When crystalline GaP (F-43m) containing 6.25 Se_P impurities per hundred P sites (1.5×10²¹ cm⁻³) (neutral dopants on a regular lattice, r2SCAN cell of the dopant-free crystal, SOC off) is calculated with TASK on r2SCAN geometries (remark: the same calculation in HSE06 missed its lab check; the sampled k-points may miss some valleys), the Fermi energy referenced to the VBM is 2.684 eV, the electron optical mass is 0.396 m0 and the unscreened Drude plasma energy is 2.32 eV.
We ran r2SCAN meta-GGA on H-doped rutile GeO₂ (P42/mnm) with 2.08% of the O sites substituted (1.5×10²¹ cm⁻³) (neutral dopants on a regular lattice, r2SCAN cell of the dopant-free crystal, SOC off) (remark: the same calculation in HSE06 missed its lab check; the Fermi level is uncertain) and found that its Fermi energy referenced to the VBM is 3.589 eV and its increase in the optical absorption threshold energy is 1.372 eV.
We ran HSE06 on r2SCAN geometries on Si₃Ge:Bi (P-4m2, [Bi] = 3.8×10²⁰ cm⁻³, 3.12% of Ge sites) (atomically ordered alloy, neutral dopants on a regular lattice, r2SCAN cell of the dopant-free crystal, SOC off) (remark: this method missed its lab check; the Fermi level is uncertain; the sampled k-points may miss some valleys) and found that its Fermi energy referenced to the VBM is 1.096 eV.
When crystalline ZnTe (F-43m) containing 6.25 Br_Te impurities per hundred Te sites (1.1×10²¹ cm⁻³) (without spin-orbit coupling, r2SCAN+rVV10 cell size and shape kept as before doping, periodically spaced neutral dopants) is calculated with LAK on r2SCAN geometries (remark: the same calculation in HSE06 missed its lab check; the Fermi level is uncertain; the sampled k-points may miss some valleys), the Fermi energy referenced to the VBM is 2.646 eV and the increase in the optical absorption threshold energy is 0.576 eV.